Simulation summary

formula; symmetry; theory; result
Cr3NiIr4; I4/mmm; r2SCAN+SOC; "orbital moment μL of Ir for spins parallel to the c axis 0.052 μ_B; orbital moment of Ir for a-axis magnetisation 0.043 μ_B"
FeCaO2Cl; C2/m; r2SCAN+SOC; "local orbital moment on Fe with [0.54 1 −0.42] as the spin quantisation axis 0.017 μ_B; local orbital moment on Fe with [−0.13 1 0.15] as the spin quantisation axis 0.017 μ_B"
Rh2NiFe; I-4m2; r2SCAN+SOC; "orbital moment μL of Fe for spins parallel to the c axis 0.055 μ_B; orbital moment of Fe for a-axis magnetisation 0.062 μ_B; orbital moment of Ni for a-axis magnetisation 0.049 μ_B"
Mn2NbZr; P4/mmm; r2SCAN+SOC; "orbital moment μL of Mn for spins parallel to the c axis -0.002 μ_B; orbital moment of Mn for a-axis magnetisation 0.003 μ_B"
Co2MnMgC; P4/mmm; r2SCAN+SOC; "local orbital moment on Mn with [0.08 0.08 1] as the spin quantisation axis 0.014 μ_B; local orbital moment on Co with [0.08 0.08 1] as the spin quantisation axis 0.044 μ_B; μ_orb of Mn (spins ∥ [1 −1 0]) 0.021 μ_B"
FeCaSi; P4/nmm; r2SCAN+SOC; "orbital moment μL of Fe for spins parallel to the c axis 0.053 μ_B; μ_orb of Fe (spins ∥ [1 −1 0]) 0.052 μ_B"
Cu4Pd3Mn; I4/mmm; r2SCAN+SOC; "orbital moment μL of Mn for spins parallel to the c axis 0.010 μ_B; orbital moment of Mn for a-axis magnetisation 0.011 μ_B"
InMnCuSe3; Cm; r2SCAN+SOC; "local orbital moment on Mn with [1 −0.03 0.55] as the spin quantisation axis 0.014 μ_B; local orbital moment on Mn with [0.09 0 1] as the spin quantisation axis 0.012 μ_B"